Computed values

## low-density amorphous InGaZnO4 (4.75 g/cm³), O atom (bonded to 1 In, 1 Ga and 2 Zn at 1.82 to 2.40 Å), defect-free, quenched sample 7
r2SCAN meta-GGA results
remark: such values missed their lab check; a learned potential made the glass
quadrupole coupling C_Q of ¹⁷O: 2.80 MHz
field-gradient asymmetry η: 0.87

## non-polar orthorhombic (Pbcn) HfO2 with Ca on 3.12% of the cation sites and compensating vacancies on 1.56% of the O sites, clamped to the polar phase's (111) plane at +3% biaxial strain, in its own lowest orientation, one quasi-random Hf31CaO63 cell
DFT (PBEsol) results
remark: not checked against measurements
shortest edge of the pseudocubic cell: 5.028 Å
middle edge of the pseudocubic cell: 5.196 Å
longest edge of the pseudocubic cell: 5.545 Å

## polar orthorhombic Pca2₁ HfO2 with La on an Hf site paired with a vacant O site at the 180° domain wall on (100), with the tetragonal pattern reversed and the polar layers in register, charge +1, defect at (0, 0, 0) and (0.25, -0.25, 0.25) of the non-polar parent's cell, 3-fold O site, one defect per 51 Å² of wall
PBEsol on r2SCAN+rVV10 geometries results
remark: not checked against measurements; the defect's form is only metastable; the wall slides freely from some places; uncorrected for its images' field, which can attract the wall
binding energy to the wall (positive if they attract): 1.363 eV

## orthorhombic germanium(II) selenide, indium atom occupying a germanium lattice site
DD-RSH-CAM results
distance from the In atom to its nearest neighbour, Se (charge +1): 2.68 Å
displacement of the In atom from the lattice site (charge +1): 0.50 Å
distance from the In atom to its nearest neighbour, Se (charge 0): 2.73 Å
displacement of the In atom from the lattice site (charge 0): 0.31 Å
distance from the In atom to its nearest neighbour, Se (charge -1): 2.84 Å
displacement of the In atom from the lattice site (charge -1): 0.38 Å

## bare TiN(100) slab, reaction RuCp2 → C10H9Ru* + H* (by C-H scission, with the H going to the surface's N; RuCp2 = bis(cyclopentadienyl)ruthenium) at a full inhibitor layer of ethanol (bound by EtOH → C2H5O* + ½ H2; 6.7 per nm²), less one molecule per cell,, 1.78 nm² cell
r2SCAN+rVV10 results
Bader charge of the reacting Ti atom at the transition state: 1.89 e
Bader charge of the reacting N atom at the transition state: -1.71 e
Bader charge of the reacting C atom at the transition state: -0.42 e
Bader charge of the reacting H atom at the transition state: 0.40 e

## amorphous InZnO_x (In/Zn = 2/1), In atom (neighbours O at 2.13, 2.17, 2.17, 2.21, 2.21 and 2.24 Å; nearest metal Zn at 3.13 Å; 4.57 Å from the defect) at interstitial H (charge 0; as H on metal; nearest metals Zn at 1.7 Å, In at 2.3 Å, Zn at 2.4 Å, Zn at 2.6 Å and In at 3.2 Å)
r2SCAN meta-GGA results
remark: a learned potential made the glass; the structure isn't a minimum in HSE06; this form is never the stable one in HSE06
net s spin on the atom (in its PAW sphere): -0.001 electrons
net p spin on the atom (in its PAW sphere): 0.002 electrons
net d spin on the atom (in its PAW sphere): 0.003 electrons

## O-deficient orthorhombic Pca2_1 Hf0.25Zr0.75O2 with uncompensated vacancies on 3.12% of the O sites, stress-free, one quasi-random Zr24Hf8O62 cell, single domain, axis 1 the long one and 3 along the polarization as counted from fluorite
DFT (PBEsol) results
remark: not checked against measurements
elastic constant C44: 83 GPa
elastic constant C55: 87 GPa
elastic constant C66: 124 GPa

## Ti-terminated NaCl-type TiN(111)/fcc Ir(111) heterostructure, listed from the bottom up, matched at 13:16 surface cells, strained by up to 0.4%, each crystal's close-packed rows turned from the last one's by 14°
r2SCAN + Landauer transport results
remark: this method missed its lab check on sharp joins of pure metals; an idealized interface
specific resistance: 0.855 fΩ m²
mean electron reflection probability (incident from the lower TiN): 49.5 %
mean electron reflection probability (incident from the upper Ir): 64.6 %
Landauer conductance per area: 0.6675 ×10¹⁵ S/m²